amorphous In-Zn-O with In:Zn = 1:2, Zn atom (bonded to 4 O; 3.56 Å from the defect) at an O vacancy (charge 0; the missing O was bonded to 3 In and 2 Zn; nearest metals Zn at 1.6 Å, In at 1.9 Å, In at 2.4 Å, Zn at 2.4 Å and In at 2.7 Å) by LAK on r2SCAN geometries (remark: such values missed their lab check; a learned potential made the glass; includes a lasting rearrangement of the glass) => ⁶⁷Zn NQCC (C_Q) -9.1 MHz
amorphous In-Zn oxide (In:Zn = 1:5), Zn atom (bonded to 4 O; 3.86 Å from the defect) at interstitial H (charge -1; as a hydroxyl; nearest metals Zn at 2.4 Å, Zn at 2.4 Å, Zn at 2.5 Å, Zn at 2.6 Å and Zn at 2.6 Å) by r2SCAN meta-GGA (remark: such values missed their lab check; a learned potential made the glass; it may ionize in a larger cell; metals trap two of the electrons, and in HSE06 such forms are almost never as stable as charge +1; includes a lasting rearrangement of the glass) => ⁶⁷Zn NQCC (C_Q) -16.2 MHz, η_Q 0.85
amorphous Ga-Zn oxide (Ga:Zn = 1:1), Zn atom (bonded to 4 O at 1.88 to 2.07 Å), defect-free, quenched sample 8 by r2SCAN with semicore states (remark: such values missed their lab check; a learned potential made the glass) => ⁶⁷Zn NQCC (C_Q) 25.9 MHz
amorphous In-Zn-O with In:Zn = 1:3, Zn atom (bonded to 4 O; 3.23 Å from the defect) at an O vacancy holding one H (charge -1; as H on metal; the missing O was bonded to 1 In and 3 Zn; nearest metals Zn at 1.9 Å, Zn at 2.1 Å, Zn at 2.1 Å, In at 2.2 Å and Zn at 3.1 Å) by HSE06 on r2SCAN geometries (remark: such values missed their lab check; a learned potential made the glass; it may ionize in a larger cell; metals trap two of the electrons, and in HSE06 such forms are almost never as stable as charge +1) => ⁶⁷Zn NQCC (C_Q) -28.1 MHz
amorphous Ga-Zn-O with Ga:Zn = 1:2, Zn atom (bonded to 4 O at 1.86 to 2.04 Å), quenched sample no. 6, free of defects by LAK on r2SCAN geometries (remark: such values missed their lab check; a learned potential made the glass) => ⁶⁷Zn NQCC (C_Q) -24.0 MHz